First-principles data

At the scalar-relativistic LDA level, a pair of neutral Br and Ba atoms in vacuum (lowest state identified, atoms colliding head-on, vs. initial relative kinetic energy) (remark: not checked against measurements) shows a distance of closest approach r_0 at E = 1000 eV of 0.689 Å and a distance of closest approach r_0 at E = 3000 eV of 0.4843 Å.

At the rev-vdW-DF2 on r2SCAN+rVV10 geometries level, the reaction Si-C + NH3 → Si-NH2 + H-C of one molecule with one Si-C bond in amorphous SiBCN with 8% H (modelled as Si28B24N54C8H10) (at one 1.81 Å bond picked as typical, with the attacked Si bonded to 2 N and 2 C, and the leaving C to 2 B and 2 Si at angles of 81°, 104° and 132° to the bond) (remark: the same calculation in r2SCAN+rVV10 missed its lab check on reaction energies; the glass is a bond-switching model; other bonds change too; this glass's gap and easiest reactions may be those of defects; the attacked bond doesn't fully break) shows an overall reaction energy from the free gas molecule and guest-free glass to the product (negative if downhill) of 2.85 eV.